DFT (r2SCAN) run on MoPd2Au2 (P-3m1) finished: DOS near EF (about ±0.2 eV) = 0.728 states/eV per atom